Computed values

CaZrSb2 [P-3m1], (11-20) facet / DFT-r2SCAN / surface energy: 0.88 J/m²
CsTbTeCl2 [P4/mbm] / r2SCAN+rVV10 / volume: 34.0 Å³ per atom